Computed values

When IrFe8 [I4/mmm] is calculated with PET-OMat-S (machine-learned potential), the average volume per atom is 12.0 Å³ per atom.

When In4AgCu3Zr3HfMg4 [R3m] is calculated with DFT (r2SCAN), the average volume per atom is 19.3 Å³ per atom.

We ran MACE-MPA-0 (machine-learned potential) on BiAgSr2 [Fm-3m] and found that its average volume per atom is 33.3 Å³ per atom.

We ran DFT (r2SCAN) on Zr3ScS [Pm-3m] and found that its average volume per atom is 23.2 Å³ per atom.

We ran MACE-MPA-0 (machine-learned potential) on Ga6Mn5 [Immm] and found that its average volume per atom is 14.4 Å³ per atom.

We ran hybrid DFT (HSE06) on Al2TeSe4 [I4/m] and found that its average volume per atom is 26.9 Å³ per atom.

We ran PET-MAD-S 1.6 (machine-learned potential) on HgCu2GeSTe3 [Cm] and found that its average volume per atom is 26.3 Å³ per atom.

We ran hybrid DFT (HSE06) on LaTaN2O [Pmc21] and found that its average volume per atom is 13.2 Å³ per atom.

We ran r2SCAN+rVV10 on Sn6Te7S2 [P1] and found that its average volume per atom is 30.1 Å³ per atom.

When Zn4SSeTe2 [I-42m] is calculated with DFT (r2SCAN), the average volume per atom is 24.7 Å³ per atom.

We ran DFT (PBEsol) on WMo3Ru4 [P-6m2] and found that its average volume per atom is 14.4 Å³ per atom.

When In3Pd6Ag3AuNi2 [Cm] is calculated with DFT (PBEsol), the average volume per atom is 16.0 Å³ per atom.